| Formula | Symmetry | Case | Method | Remark | Result | experiment |
|---|---|---|---|---|---|---|
| rhombohedral GaAl₃InCuO₈ | #160 | - | DFT (PBEsol) | - | lowest zone-center optical phonon frequency (negative if imaginary) 81.40 1/cm | - |
| TiNbAl | P63/mmc | +2.4% shear strain between [11-20] and [1-100] | MACE-MPA-0 (machine-learned potential) | - | lowest zone-center optical phonon frequency (negative if imaginary) 88.94 1/cm | - |
| orthorhombic Au₄Sr₄As₃P | #44 | -1.5% biaxial strain in (001), no Poisson relaxation | DFT (PBEsol) | - | lowest zone-center optical phonon frequency (negative if imaginary) 19.13 1/cm | - |
| cubic Mo₃TiCN₃ | #221 | - | HSE06 hybrid DFT | - | lowest zone-center optical phonon frequency (negative if imaginary) -277.0 1/cm | - |
| VIr2Rh | P4/mmm | +2% biaxial strain in the (110) plane, other dimensions held | BEEF-vdW | - | lowest zone-center optical phonon frequency (negative if imaginary) 74.78 1/cm | - |
| rhombohedral intermetallic Sc₄Au₃In | #166 | 1.5 GPa | HSE06 hybrid DFT | - | lowest zone-center optical phonon frequency (negative if imaginary) 22.12 1/cm | - |
| stannite ZnCu₂SiTe₄ | - | - | BEEF-vdW | - | lowest zone-center optical phonon frequency (negative if imaginary) 43.53 1/cm | - |
| monoclinic hafnium titanium oxide (Hf₃TiO₈) | #12 | -2.4% biaxial strain in (001), no Poisson relaxation | r2SCAN meta-GGA | - | lowest zone-center optical phonon frequency (negative if imaginary) 70.74 1/cm; average ε_∞ 4.946; direction-averaged n(0) 2.224 | - |
| CaMg2P2O8 | P-3 | - | WC | - | lowest zone-center optical phonon frequency (negative if imaginary) 48.87 1/cm | - |
| monoclinic lithium lead chloride (Li₂PbCl₄) | #12 | - | DFT (PBEsol) | - | lowest zone-center optical phonon frequency (negative if imaginary) 35.40 1/cm; average ε_∞ 3.254; direction-averaged n(0) 1.804 | - |
| trigonal cesium potassium chloride (CsK₂Cl₃) | #164 | constrained to the CsK₂Br₃ lattice | HSE06 hybrid DFT | - | lowest zone-center optical phonon frequency (negative if imaginary) 35.73 1/cm | - |
| cubic intermetallic HfAuCu₄ | #216 | 8 GPa | DFT (PBEsol) | - | lowest zone-center optical phonon frequency (negative if imaginary) 115.5 1/cm | - |
| β-GaN | - | shear strain of +4.5% between the [110] and [001] directions | DFT (PBEsol) | - | lowest zone-center optical phonon frequency (negative if imaginary) 519.8 1/cm; average ε_∞ 5.982; direction-averaged n(0) 2.446 | unstrained GaN (zinc blende, F-43m): electronic permittivity = 5.35 (single crystal, 300 K); unstrained GaN (zincblende, F-43m): refractive index = 2.34 (low-frequency value) |
| orthorhombic intermetallic La₂Ir₂Ni | #71 | +3% equibiaxial strain in (001) | PET-OMat-S (machine-learned potential) | - | lowest zone-center optical phonon frequency (negative if imaginary) 63.73 1/cm | - |
| orthorhombic Cu₂GeSSe₂ | #36 | - | DFT (PBEsol) | - | lowest zone-center optical phonon frequency (negative if imaginary) 50.31 1/cm | - |
| orthorhombic intermetallic Mo₃Cr | #71 | +2% biaxial strain in (001), no Poisson relaxation | SevenNet-0 (machine-learned potential) | doubtful: it relaxed to a cell whose proportions differ from the given one's by over 8% | lowest zone-center optical phonon frequency (negative if imaginary) 97.76 1/cm | - |
| trigonal strontium chromium antimonide (SrCr₂Sb₂) | #164 | - | PET-OMat-S (machine-learned potential) | - | lowest zone-center optical phonon frequency (negative if imaginary) 65.61 1/cm | - |
| AlN | F-43m | -3% biaxial strain in the (001) plane | r2SCAN meta-GGA | - | lowest zone-center optical phonon frequency (negative if imaginary) 685.3 1/cm; average κ_L at room temperature 365.4 W/(m K); κ_L perpendicular to c at room temperature 357.6 W/(m K); c-axis component of the lattice thermal conductivity tensor at room temperature 381.1 W/(m K); isotropic average of the lattice thermal conductivity tensor at room temperature in the absence of isotopic disorder 366.1 W/(m K) | unstrained AlN (2H, P63mc): thermal conductivity = 2.85 W/(cm K); unstrained AlN (P63mc): thermal conductivity = 170 W/(m K) (packaging ceramic) |
| YLaInSn | F-43m | - | BEEF-vdW | - | lowest zone-center optical phonon frequency (negative if imaginary) 103.5 1/cm | - |
| tetragonal intermetallic Mg₂WAu₃ | #123 | - | MACE-MPA-0 (machine-learned potential) | - | lowest zone-center optical phonon frequency (negative if imaginary) 48.55 1/cm | - |
| CdHg4Te5 | R3m | - | r2SCAN meta-GGA | - | lowest zone-center optical phonon frequency (negative if imaginary) 16.11 1/cm; average κ_L at room temperature 1.041 W/(m K); κ_L perpendicular to c at room temperature 1.163 W/(m K); isotropic average of the lattice thermal conductivity tensor at room temperature in the absence of isotopic disorder 1.044 W/(m K) | - |
| FeSi-type AlPd | - | +2% equibiaxial strain in (001) | MEAM (force field) | - | lowest zone-center optical phonon frequency (negative if imaginary) 84.16 1/cm | - |
| rhombohedral Sn₄GeSeTe₄ | #160 | - | r2SCAN meta-GGA | - | lowest zone-center optical phonon frequency (negative if imaginary) 27.31 1/cm | - |
| orthorhombic vanadium molybdenum silicide (V₃MoSi₂) | #65 | - | r2SCAN meta-GGA | - | lowest zone-center optical phonon frequency (negative if imaginary) 154.0 1/cm | - |